Calculated properties

1. initially bare Si0.5Ge0.5(100)-p(2×2) with buckled dimers after adsorption of 3.3 O per nm², reaction 1/2 O2(g) → O(surface), A = 1.23 nm² per surface cell: rev-vdW-DF2//r2SCAN+rVV10 (remark: r2SCAN+rVV10 missed its lab check on metals; a rebuilt layer, which a real surface needn't reach; one random arrangement of the alloy) average ΔE of reaction over the coverage range from zero to the present coverage -3.78 eV, mean reaction energy between 1.6 nm⁻² and this coverage -3.86 eV
2. Ge(100)-(2×1):H (one H on each dimer atom) with 0.8 H per nm² replaced by F, reaction H(surface) + 1/2 F2(g) → F(surface) + 1/2 H2(g), A = 1.28 nm² per surface cell: RPBE//r2SCAN+rVV10 (remark: r2SCAN+rVV10 missed its lab check on metals) average ΔE of reaction over the coverage range from zero to the present coverage -2.97 eV
3. 4H polytype SiC(11-20), adsorbed O coverage 29.8 nm⁻² on the initially clean surface, reaction H2O(g) → O(surface) + H2(g), A = 1.07 nm² per surface cell: r2SCAN+rVV10 (remark: this method missed its lab check on metals; a rebuilt layer, which a real surface needn't reach) average ΔE of reaction over the coverage range from zero to the present coverage -1.02 eV
4. bare ZrO2(001) (monoclinic, rearranged, 16.8 HF adsorbed per nm²), reaction HF(g) → HF(surface, split or whole), A = 1.07 nm² per surface cell: RPA@PBEsol//r2SCAN+rVV10 (remark: not checked against measurements; a rebuilt layer, which a real surface needn't reach) average ΔE of reaction over the coverage range from zero to the present coverage -1.29 eV
5. initially bare rutile-phase GeO2(110) with O replaced by Br (2 Br per O) at an areal density of 0.9 O nm⁻², reaction O(surface) + 2 HBr(g) → 2 Br(surface) + H2O(g), A = 1.07 nm² per surface cell: RPBE//r2SCAN+rVV10 (remark: not checked against measurements; sensitive to the slab's thickness) average ΔE of reaction over the coverage range from zero to the present coverage -0.45 eV
6. Pd(111) + 11.4 Cl/nm² (adsorbed on the bare surface), reaction Cl(g) → Cl(surface), A = 0.79 nm² per surface cell: rev-vdW-DF2//r2SCAN+rVV10 (remark: r2SCAN+rVV10 missed its lab check; a rebuilt layer, which a real surface needn't reach; its electronic state is in doubt; r2SCAN+rVV10's magnetism here may be an artefact) average ΔE of reaction over the coverage range from zero to the present coverage -2.67 eV
7. originally adsorbate-free Si(100) with buckled dimer rows in p(2×2) order, with 8.5 I nm⁻² added by adsorption, reaction HI(g) → I(surface) + 1/2 H2(g), A = 1.18 nm² per surface cell: RPBE//r2SCAN+rVV10 (remark: r2SCAN+rVV10 missed its lab check on metals; a rebuilt layer, which a real surface needn't reach) average ΔE of reaction over the coverage range from zero to the present coverage -0.83 eV
8. Ag(100) + 9.0 O/nm² (adsorbed on the bare surface), reaction O(g) → O(surface), A = 1.33 nm² per surface cell: RPBE//r2SCAN+rVV10 (remark: r2SCAN+rVV10 missed its lab check; a rebuilt layer, which a real surface needn't reach) average ΔE of reaction over the coverage range from zero to the present coverage -3.07 eV
9. initially bare α-Al2O3(1-102), after replacing 0.8 O per nm² by S, reaction O(surface) + 1/2 S2(g) → S(surface) + 1/2 O2(g), A = 1.22 nm² per surface cell: HSE06//r2SCAN+rVV10 (remark: not checked against measurements) average ΔE of reaction over the coverage range from zero to the present coverage 2.24 eV
10. initially bare diamond(100), with symmetric dimers (2×1), after adsorbing 15.8 HF per nm², reaction HF(g) → HF(surface, split or whole), A = 1.01 nm² per surface cell: RPBE//r2SCAN+rVV10 (remark: r2SCAN+rVV10 missed its lab check on metals; r2SCAN+rVV10's magnetism here may be an artefact) average ΔE of reaction over the coverage range from zero to the present coverage -1.41 eV, mean reaction energy between 11.9 nm⁻² and this coverage -0.19 eV
11. initially bare GaAs(110), after adsorbing 17.7 O per nm², reaction O(g) → O(surface), 1.35 nm² cell: r2SCAN+rVV10 (remark: this method missed its lab check on metals; a rebuilt layer, which a real surface needn't reach) average ΔE of reaction over the coverage range from zero to the present coverage -5.32 eV
12. rearranged, initially bare β-Si3N4(0001) with 1.3 N/nm² each replaced by 3 Br, reaction N(surface) + 3 HBr(g) → 3 Br(surface) + NH3(g), A = 1.50 nm² per surface cell: rev-vdW-DF2//r2SCAN+rVV10 (remark: not checked against measurements; a rebuilt layer, which a real surface needn't reach; its edge-sharing tetrahedra may be unusually reactive) average ΔE of reaction over the coverage range from zero to the present coverage -6.54 eV, mean reaction energy between 0.7 nm⁻² and this coverage -7.34 eV
13. initially bare Au(111), after adsorbing 10.3 F per nm², reaction HF(g) → F(surface) + 1/2 H2(g), 0.87 nm² cell: r2SCAN+rVV10 (remark: this method missed its lab check; a rebuilt layer, which a real surface needn't reach) average ΔE of reaction over the coverage range from zero to the present coverage 0.99 eV
14. Mo(211) + 12.4 S/nm² (adsorbed on the bare surface), reaction S(g) → S(surface), A = 0.97 nm² per surface cell: RPBE//r2SCAN+rVV10 (remark: r2SCAN+rVV10 missed its lab check; a rebuilt layer, which a real surface needn't reach; r2SCAN+rVV10's magnetism here may be an artefact) average ΔE of reaction over the coverage range from zero to the present coverage -4.61 eV
15. F-adsorbed ZrN(100) (θ = 19.1 F/nm², initially adsorbate-free surface), reaction F(g) → F(surface), A = 0.84 nm² per surface cell: RPBE//r2SCAN+rVV10 (remark: not checked against measurements; a rebuilt layer, which a real surface needn't reach; the slab may be too thin) average ΔE of reaction over the coverage range from zero to the present coverage -4.89 eV
16. Ru(10-10) + 8.7 S/nm² (adsorbed on the bare surface), reaction H2S(g) → S(surface) + H2(g), A = 0.92 nm² per surface cell: r2SCAN+rVV10 (remark: this method missed its lab check; r2SCAN+rVV10's magnetism here may be an artefact) average ΔE of reaction over the coverage range from zero to the present coverage -2.63 eV
17. initially bare TiN(100), after adsorbing 11.2 S per nm², reaction H2S(g) → S(surface) + H2(g), 0.71 nm² cell: r2SCAN+rVV10 (remark: not checked against measurements; a rebuilt layer, which a real surface needn't reach) average ΔE of reaction over the coverage range from zero to the present coverage -0.43 eV
18. α-quartz SiO2(10-10) with 7.6 vicinal silanols per nm², after replacing 2.3 OH per nm² by Cl, reaction OH(surface) + HCl(g) → Cl(surface) + H2O(g), A = 1.31 nm² per surface cell: RPBE//r2SCAN+rVV10 (remark: not checked against measurements) average ΔE of reaction over the coverage range from zero to the present coverage 0.51 eV, mean reaction energy between 0.8 nm⁻² and this coverage 0.50 eV
19. GaN(10-10) with 6.1 × 10¹⁴ OH cm⁻² replaced by F, starting from one OH per top Ga and one H per top N, reaction OH(surface) + HF(g) → F(surface) + H2O(g), A = 0.99 nm² per surface cell: rev-vdW-DF2//r2SCAN+rVV10 (remark: not checked against measurements) average ΔE of reaction over the coverage range from zero to the present coverage -0.22 eV, mean reaction energy between 4.1 nm⁻² and this coverage -0.21 eV
20. Nb(110) + 6.5 N/nm² (adsorbed on the bare surface), reaction 1/2 N2(g) → N(surface), A = 0.92 nm² per surface cell: RPBE//r2SCAN+rVV10 (remark: r2SCAN+rVV10 missed its lab check; a rebuilt layer, which a real surface needn't reach) average ΔE of reaction over the coverage range from zero to the present coverage -2.14 eV, mean reaction energy between 4.3 nm⁻² and this coverage -2.02 eV
21. initially bare Pt(111), after adsorbing 11.2 I per nm², reaction 1/2 I2(g) → I(surface), 0.80 nm² cell: rev-vdW-DF2//r2SCAN+rVV10 (remark: r2SCAN+rVV10 missed its lab check; a rebuilt layer, which a real surface needn't reach; r2SCAN+rVV10's magnetism here may be an artefact) mean reaction energy between 7.5 nm⁻² and this coverage -0.31 eV
22. Ir(100) + 20.4 O/nm² (adsorbed on the bare surface), reaction O(g) → O(surface), A = 1.18 nm² per surface cell: r2SCAN+rVV10 (remark: this method missed its lab check; a rebuilt layer, which a real surface needn't reach; r2SCAN+rVV10's magnetism here may be an artefact; this coverage is unstable against its neighbours, or a lower structure was missed) average ΔE of reaction over the coverage range from zero to the present coverage -4.25 eV
23. AlN(10-10) with F singly capping each top Al and H singly capping each top N, after replacing 3.2 N per nm² with 3 F each, reaction N(surface) + 3 HF(g) → 3 F(surface) + NH3(g), A = 0.93 nm² per surface cell: RPBE//r2SCAN+rVV10 (remark: not checked against measurements; a rebuilt layer, which a real surface needn't reach) mean reaction energy between 2.2 nm⁻² and this coverage -2.57 eV
24. rearranged form of hydroxylated hexagonal La2O3(0001), with OH, after replacing 5.0 OH per nm² by Br, reaction OH(surface) + HBr(g) → Br(surface) + H2O(g), 1.20 nm² cell: r2SCAN+rVV10 (remark: not checked against measurements; a rebuilt layer, which a real surface needn't reach) average ΔE of reaction over the coverage range from zero to the present coverage -1.03 eV, mean reaction energy between 2.5 nm⁻² and this coverage -0.73 eV
25. H-covered bixbyite In2O3(111) (6.8 H/nm², initially bare), reaction 1/2 H2(g) → H(surface), A = 1.78 nm² per surface cell: rev-vdW-DF2//r2SCAN+rVV10 (remark: not checked against measurements; a rebuilt layer, which a real surface needn't reach; electrons probably enter the slab's conduction band, so it's sensitive to the cell and method) average ΔE of reaction over the coverage range from zero to the present coverage -0.37 eV, mean reaction energy between 4.5 nm⁻² and this coverage -0.36 eV
26. initially bare bixbyite Y2O3(111), after replacing 3.1 O per nm² by S, reaction O(surface) + 1/2 S2(g) → S(surface) + 1/2 O2(g), 1.94 nm² cell: HSE06//r2SCAN+rVV10 (remark: not checked against measurements) average ΔE of reaction over the coverage range from zero to the present coverage 1.52 eV
27. initially bare Ta(110), after adsorbing 4.3 O per nm², reaction H2O(g) → O(surface) + H2(g), 0.92 nm² cell: RPBE//r2SCAN+rVV10 (remark: r2SCAN+rVV10 missed its lab check) average ΔE of reaction over the coverage range from zero to the present coverage -2.27 eV
28. initially bare Cu(100), after adsorbing 1.0 S per nm², reaction H2S(g) → S(surface) + H2(g), 1.01 nm² cell: RPBE//r2SCAN+rVV10 (remark: r2SCAN+rVV10 missed its lab check) average ΔE of reaction over the coverage range from zero to the present coverage -1.21 eV
29. Rh(111) + 4.0 I/nm² (adsorbed on the bare surface), reaction 1/2 I2(g) → I(surface), A = 0.75 nm² per surface cell: RPBE//r2SCAN+rVV10 (remark: r2SCAN+rVV10 missed its lab check; r2SCAN+rVV10's magnetism here may be an artefact) average ΔE of reaction over the coverage range from zero to the present coverage -1.54 eV, mean reaction energy between 1.3 nm⁻² and this coverage -1.50 eV